DFT results

Ag3Ca4Ge (space group R-3m), -0.8% uniaxial deformation along [11-20] by r2SCAN meta-GGA -> cell volume per atom 24.5 Å^3/atom
La4GeAsSe2 (space group Imma), 62% unlike-species pairs, Imma ordering by DFT (PBEsol) -> cell volume per atom 28.3 Å^3/atom
VMoB2 (space group Cc) by PET-OMat-S (machine-learned potential) -> cell volume per atom 9.8 Å^3/atom
GaNiRhLi (space group F-43m) by DFT (PBEsol) -> cell volume per atom 12.0 Å^3/atom